{"formula": "amorphous InGaZnO4", "case": "O atom (bonded to 1 In, 1 Ga and 2 Zn; 3.44 Å from the defect) at an O vacancy (charge 0; the missing O was bonded to 3 In; nearest metals In at 1.7 Å, In at 1.8 Å, In at 2.1 Å, Zn at 3.1 Å and In at 3.2 Å)", "xc": "r²SCAN", "remark": "such values missed their lab check; a learned potential made the glass", "quadrupole coupling C_Q of ¹⁷O [MHz]": 2.75, "field-gradient asymmetry η": 0.43}